Within PBEsol+DMFT, HfMn3Li8 in P3m1, no. 156 (lattice fixed to that of HfMn3Zn8) is found to have a largest lasting magnetic moment of any d shell in the paramagnetic regime of 3.788 μ_B and a largest instantaneous d-electron local moment of 3.848 μ_B.
Within PBEsol+DMFT, Ba4CuAgAu2O8 in I4/mmm, no. 139 (2.5 GPa) is found to have a largest lasting magnetic moment of any d shell in the paramagnetic regime of 0.054 μ_B, a largest instantaneous d-electron local moment of 0.790 μ_B and a m*/m_band of 1.012.
Pt5NiGeSi2 in I-4m2, no. 119 was studied in PBEsol+DMFT, where its largest lasting magnetic moment of any d shell in the paramagnetic regime equals 0.058 μ_B, its largest instantaneous d-electron local moment equals 0.974 μ_B and its m*/m_band equals 1.077.
bismuth ferrite in P4mm, no. 99 (uniaxial [100] strain of +3%, laterally clamped) was studied in PBEsol+DMFT, where its largest lasting magnetic moment of any d shell in the paramagnetic regime equals 4.676 μ_B and its largest instantaneous d-electron local moment equals 4.706 μ_B.
CuCo5 in Cmmm, no. 65 was studied in PBEsol+DMFT, where its largest lasting magnetic moment of any d shell in the paramagnetic regime equals 1.036 μ_B, its largest instantaneous d-electron local moment equals 1.660 μ_B and its m*/m_band equals 2.455.
Within PBEsol+DMFT, FeIr4In3 in P4/mmm, no. 123 (under biaxial strain of -1.2% in the (001) plane) is found to have a largest lasting magnetic moment of any d shell in the paramagnetic regime of 2.842 μ_B and a largest instantaneous d-electron local moment of 3.002 μ_B.
Ti2Sb2TeSe in Imm2, no. 44 (0.5 GPa) was studied in PBEsol+DMFT, where its largest lasting magnetic moment of any d shell in the paramagnetic regime equals 0.064 μ_B, its largest instantaneous d-electron local moment equals 1.609 μ_B and its m*/m_band equals 1.123.
Within PBEsol+DMFT, Pd6In2SnSb in P-6m2 is found to have a largest lasting magnetic moment of any d shell in the paramagnetic regime of 0.022 μ_B, a largest instantaneous d-electron local moment of 0.691 μ_B and a m*/m_band of 1.016.
Within PBEsol+DMFT, bilayer strontium ruthenate in I4/mmm, no. 139 is found to have a largest lasting magnetic moment of any d shell in the paramagnetic regime of 1.200 μ_B, a largest instantaneous d-electron local moment of 1.834 μ_B and a m*/m_band of 2.615.
Within PBEsol+DMFT, YMn2C2 in I4/mmm (on the lattice of YMn2B2) is found to have a largest lasting magnetic moment of any d shell in the paramagnetic regime of 0.506 μ_B, a largest instantaneous d-electron local moment of 1.928 μ_B and a m*/m_band of 1.503.
Within PBEsol+DMFT, Ca2Fe2N3 in C2/m (-0.8% uniaxial strain along [010]) is found to have a largest lasting magnetic moment of any d shell in the paramagnetic regime of 1.071 μ_B, a largest instantaneous d-electron local moment of 2.187 μ_B and a m*/m_band of 2.180.
MnFeCo3Ni3 in Cccm, no. 66 (under biaxial strain of -2% in the (001) plane) was studied in PBEsol+DMFT, where its largest lasting magnetic moment of any d shell in the paramagnetic regime equals 3.231 μ_B and its largest instantaneous d-electron local moment equals 3.467 μ_B.
Pd12Ag3Sn in P4/mmm, no. 123 was studied in PBEsol+DMFT, where its largest lasting magnetic moment of any d shell in the paramagnetic regime equals 0.105 μ_B, its largest instantaneous d-electron local moment equals 0.681 μ_B and its m*/m_band equals 1.135.
Within PBEsol+DMFT, Fe3Co2Ni7 in C2, no. 5 (under biaxial strain of -2% in the (001) plane) is found to have a largest lasting magnetic moment of any d shell in the paramagnetic regime of 2.358 μ_B and a largest instantaneous d-electron local moment of 2.647 μ_B.
NbAl8 in I4/mmm, no. 139 was studied in PBEsol+DMFT, where its largest lasting magnetic moment of any d shell in the paramagnetic regime equals 0.206 μ_B, its largest instantaneous d-electron local moment equals 1.756 μ_B and its m*/m_band equals 1.067.
Within PBEsol+DMFT, ZrNb3Se8 in R-3m, no. 166 is found to have a largest lasting magnetic moment of any d shell in the paramagnetic regime of 0.175 μ_B, a largest instantaneous d-electron local moment of 1.706 μ_B and a m*/m_band of 1.116.
Within PBEsol+DMFT, Pt3Co4Ni in Pm, no. 6 is found to have a largest lasting magnetic moment of any d shell in the paramagnetic regime of 1.345 μ_B, a largest instantaneous d-electron local moment of 1.805 μ_B and a m*/m_band of 2.658.
NbNi2Fe in P4/mmm, no. 123 was studied in PBEsol+DMFT, where its largest lasting magnetic moment of any d shell in the paramagnetic regime equals 1.781 μ_B, its largest instantaneous d-electron local moment equals 2.282 μ_B and its m*/m_band equals 2.829.
Within PBEsol+DMFT, CoPtPdNi5 in P4/mmm, no. 123 (uniaxially strained by -1% along [110]) is found to have a largest lasting magnetic moment of any d shell in the paramagnetic regime of 1.551 μ_B and a largest instantaneous d-electron local moment of 1.852 μ_B.
TiPd2Co in P4/mmm was studied in PBEsol+DMFT, where its largest lasting magnetic moment of any d shell in the paramagnetic regime equals 0.687 μ_B, its largest instantaneous d-electron local moment equals 1.618 μ_B and its m*/m_band equals 1.921.
NbWGe2Si2 in C2/m, no. 12 was studied in PBEsol+DMFT, where its largest lasting magnetic moment of any d shell in the paramagnetic regime equals 0.046 μ_B, its largest instantaneous d-electron local moment equals 1.719 μ_B and its m*/m_band equals 1.048.
Within PBEsol+DMFT, BaMoSe3 in P63/mmc, no. 194 is found to have a largest lasting magnetic moment of any d shell in the paramagnetic regime of 1.294 μ_B, a largest instantaneous d-electron local moment of 2.115 μ_B and a m*/m_band of 2.779.
Ti3GeO in Pm-3m, no. 221 was studied in PBEsol+DMFT, where its largest lasting magnetic moment of any d shell in the paramagnetic regime equals 0.463 μ_B, its largest instantaneous d-electron local moment equals 1.663 μ_B and its m*/m_band equals 1.506.
Ba3SrNi2P2O12 in P-4m2, no. 115 was studied in PBEsol+DMFT, where its largest lasting magnetic moment of any d shell in the paramagnetic regime equals 2.850 μ_B and its largest instantaneous d-electron local moment equals 2.874 μ_B.